compound & symmetry & theory & remark & result \\
\hline
TiZrCdCaO6 & P42 & r2SCAN meta-GGA & - & E_f -3.06 eV atom⁻¹ \\
Ta4MgN3 & P63/mmc & r2SCAN meta-GGA & - & bulk modulus B 257 GPa \\
Li3Sb(111) with a TiAl(110) overlayer & - & r²SCAN+rVV10 with HSE06 band edges & this method failed a lab check: a barrier's change between two metals on one substrate & barrier height ΦBn 0.568 eV; barrier height ΦBp 0.461 eV \\
P-3m1 Ba3MgNb2O9(0001) on R-3m Al4C3(0001) & - & r²SCAN+rVV10 with HSE06 band edges & - & valence band step from Al4C3 to Ba3MgNb2O9 -2.26 eV; conduction band step from Al4C3 to Ba3MgNb2O9 -0.143 eV \\
ZrNi3(10-10) grown on CaO(100) & - & r²SCAN+rVV10 & - & shortest film–substrate distance 2.16 Å; interface dipole barrier 2.40 eV \\
InF3(01-12) on an AlInP2(100) [zincblende (110)] substrate & - & r²SCAN+rVV10 with HSE06 band edges & - & valence band step from AlInP2 to InF3 -4.87 eV; conduction band step from AlInP2 to InF3 -0.617 eV \\
RuW6C7 & P-6m2 & DFT (PBEsol) & - & computed VBM–CBM gap 0.00 eV \\
Fm-3m LiF(100) on Pm-3m ScF3(110), fit 2 & - & r²SCAN+rVV10 & - & work of separation 0.436 J/m^2; shortest film–substrate distance 1.82 Å; interface dipole barrier -3.98 eV \\